Within rVV10, hexagonal Laves phase Fe2Ta is found to have a μ_spin(Ta) of 0.07 μB and a μ_spin(Fe) of 1.26 μB.
Within vdW-DF-cx, hexagonal Mn2Ta (space group P6_3/mmc) is found to have a μ_spin(Ta) of 0.01 μB and a μ_spin(Mn) of 0.74 μB.
Within r²SCAN0, C15 TaV2 (space group Fd-3m) is found to have a μ_spin(Ta) of 0.54 μB and a μ_spin(V) of 0.97 μB.